Calculated properties

## InSbSe₃ (#156)
r2SCAN+SOC results
orientationally averaged effective hole mass (harmonic average): 0.459 m₀

## TiZr₃O₈ (#121), +0.8% isotropic strain within the (001) plane
rigid-ion Morse (force field) results
E_strained − E_unstrained: 2.732 meV/atom
mean in-plane stress σ∥ (positive = tensile): 4.814 GPa

## Al₄Se₄BrClI₂ (#1), cell parameters taken from Al₄Te₄BrClI₂
vdW-DF2 results
effective mass of electrons: 0.60 m₀

## caesium uranate (Cs₂UO₄) (#139), (001) in-plane biaxial strain of +2.25%, no out-of-plane cell relaxation
PBEsol results
theoretical smallest valence-to-conduction band gap at the same k-point: 1.805 eV